First-principles data

| Formula | System | Functional | Remark | Result |
|---|---|---|---|---|
| OH-terminated α-quartz SiO2(0001) (geminal silanols, 9.7 OH/nm²) | etch step (*O)SiF3 + H2S(g) → *OH + SiF3(SH)(g) (H2S breaking the last Si-O back bond; once the site has reacted with 1 HF), 1.44 nm² supercell | r2SCAN+rVV10 | - | vacuum-aligned HOMO level of the starting slab -8.18 eV; E_LUMO (slab, before reaction, vs. vacuum) -1.92 eV; slab HOMO energy vs. vacuum after reaction, with any gas-phase product removed -8.14 eV; position of the slab's lowest empty electronic level after the step and loss of any gaseous product (vacuum level set to zero) -1.90 eV |
| Si(110) surface with each topmost Si atom bonded to one H atom | etch step (*Si)SiF3 + HF(g) + HF(g) → *SiH + HF(g) + SiF4(g) (HF breaking the last Si-Si back bond, with a second HF as the proton's relay; once the site has reacted with 2 HF), 1.25 nm² supercell | r2SCAN+rVV10 | its k-points omit Γ, so the gap may be too wide | vacuum-aligned HOMO level of the starting slab -5.54 eV; E_LUMO (slab, before reaction, vs. vacuum) -3.48 eV |
| β-Si3N4(0001) with 6.0 × 10¹⁴ NH2/cm² and 6.0 × 10¹⁴ NH/cm² | etch step (*N)2(*NH)Si(OH) + H2O(g) → (*N)2Si(OH)2···*NH2 (H2O adding across the Si-N back bond (to *NH)), 1.50 nm² supercell | r2SCAN+rVV10 | - | vacuum-aligned HOMO level of the starting slab -4.49 eV; E_LUMO (slab, before reaction, vs. vacuum) -0.58 eV; change in the slab's outward dipole per simulation cell on going from the unreacted surface to the saddle point -0.10 e Å |
| hydroxylated monoclinic HfO2(-111), with 2.3 terminal OH and 2.3 bridging OH per nm² | reaction O-H* + AlMe2Cl → O-AlMeCl* + CH4 (first ligand exchange), 1.31 nm² surface cell | r2SCAN+rVV10 | - | energy of the slab's highest occupied state with respect to vacuum after reaction and desorption of any gaseous byproduct -7.16 eV; position of the reacted slab's lowest empty electronic state relative to E_vac after release of any product gas -2.33 eV; change in slab dipole per cell along the outward normal from before to after the step, once any volatile product has left -0.11 e Å |